Calculated properties

| formula | symmetry | theory | remark | formation energy [eV per atom] |
|---|---|---|---|---|
| AlIn3Sb4 | Pmm2, no. 25 | MACE-MPA-0 (machine-learned potential) | - | -0.1 |
| NiPt2Hf | P4/mmm, no. 123 | MACE-MPA-0 (machine-learned potential) | - | -0.9 |
| Sc2Cu2SeSTe2 | C2, no. 5 | HSE06 | - | -1.1 |
| PbLaKF6 | P3, no. 143 | r2SCAN+rVV10 | doubtful | -3.6 |